Computed values

formula & symmetry & system & method & net spin on all the C atoms [electrons] & net spin on all the S atoms [electrons] & net spin on all the Si atoms [electrons] & net spin on all the V atoms [electrons] \\
\hline
4H-silicon carbide & P6$_{3}$mc & complex of a S-for-C substitution and a vanadium-for-Si substitution, 4H polytype, charge 0, spin 3/2, on the quasi-cubic site of C and the quasi-cubic site of Si, about Cs symmetry & DD-PBE0 on HSE06 geometries & 0.31 & 0.07 & 0.46 & 2.15 \\